Formula & Symmetry & System & Theory & E_vac − EF [eV] \\
\hline
Ge2 P4 Ta1(0001) surface & R3m & - & r2SCAN+D4 & 5.48 \\
C1 Hf6 N5(131) surface & C2/m & - & r2SCAN & 2.23 \\
Sc4SbSeBr4 & P2/c & (100) surface & r2SCAN & 3.86 \\
Cu1 Rh1 Te2(10-10) surface & P-3m1 & - & r2SCAN & 4.99 \\
Mo2 V3 W6(311) surface & C2/m & - & r2SCAN & 4.78 \\
Ca3 O8 Sc4(10-11) surface & R-3m & - & r2SCAN & 3.26 \\
Ti2VMoC4 & R-3m & (01-18) surface & r2SCAN & 3.95 \\
C2 Hf1 Ta1(100) surface & I41/amd & - & r2SCAN & 3.28 \\
Al6 Co1 Zn2(102) surface & I4/mmm & treated as non-magnetic & r2SCAN & 4.35 \\
Pd1 Tl1(10-10) surface & P63/mmc & - & r2SCAN & 3.79 \\
Ir1 Mo6 Si1(210) surface & Pm-3 & - & PBEsol & 4.45 \\
Ru2HfGa & Fm-3m & (110) surface & r2SCAN & 4.42 \\